When a Si atom (in Br3Si; bonded to 3 Br, and to O of the surface) of reacted SiBr4 (split into Br3HOSi (with OH from the slab, with no bond to the surface) and Br (on Al)) on amorphous Al₂O₃ surface at a coverage of 7.2 OH per nm² (coverage 0.90 per nm²) is calculated with r2SCAN+rVV10 (remark: one small patch, and a learned potential made the glass; the surface is metastable, as it has a lower form; other products may be lower), the distance from Si to its nearest bonded Br neighbour is 2.19 Å, the longest Si–Br bond length is 2.23 Å, the interatomic distance of the Si-O bond (adsorbate to substrate) is 1.59 Å and the height z (z = 0 at the top heavy atom of the adsorbate-free surface) is 1.0 Å.
We ran r2SCAN+rVV10 on a Si atom (in Br3Si; bonded to 3 Br, and to Ni of the surface) of reacted SiBr4 (split into Br3Si (on Al and Ni) and Br (on Al and Ni)) on bare (110) face of NiAl (coverage 1.08 per nm²) (remark: other products may be lower) and found that its distance from Si to its nearest bonded Br neighbour is 2.25 Å, its longest Si–Br bond length is 2.34 Å, its interatomic distance of the Si-Ni bond (adsorbate to substrate) is 2.17 Å and its height z (z = 0 at the top heavy atom of the adsorbate-free surface) is 2.1 Å.